Within PBEsol on HSE06 geometries, a lithium dopant on a gallium site in wurtzite gallium mononitride in P6$_3$mc, hexagonal (charge 0, spin 1, about Cs symmetry, nucleus: Ga with 4 N at 1.92 to 1.94 Å, 1.94 Å from the atom with the most spin, mean of 3 alike) is found to have a nuclear quadrupole coupling constant (NQCC) of gallium-69 of 9.71 MHz and a spin-up minus spin-down electron count in the atom's Voronoi cell of -0.001 electrons. Within hybrid DFT (HSE06), a manganese dopant on a gallium site in β-gallia (charge 0, spin 2, on the Ga site with 6 O at a mean 2.00 Å, about C1 symmetry, nucleus: Ga with 4 O at 1.83 to 1.87 Å, 3.28 Å from the atom with the most spin, mean of 2 alike) is found to have a nuclear quadrupole coupling constant (NQCC) of gallium-69 of 14.8 MHz, an EFG asymmetry parameter η of 0.78, a spin-up minus spin-down electron count in the atom's Voronoi cell of 0.003 electrons, an integrated s spin density inside the atomic PAW sphere of 0.001 electrons and a PAW-sphere p spin population of the atom of 0.002 electrons. A lithium dopant on a zinc site complexed with a nitrogen dopant on an oxygen site in indium gallium zinc oxide in P2/m, monoclinic (Ga and Zn ordered in rows, charge +3, spin 1/2, on the O site with 2 Ga and 2 Zn at a mean 1.99 Å, about C1 symmetry, nucleus: Ga with 5 O at 1.84 to 2.11 Å, 2.67 Å from the atom with the most spin) was studied in r2SCAN on HSE06 geometries, where its nuclear quadrupole coupling constant (NQCC) of gallium-69 equals 27.6 MHz and its spin-up minus spin-down electron count in the atom's Voronoi cell equals 0.008 electrons.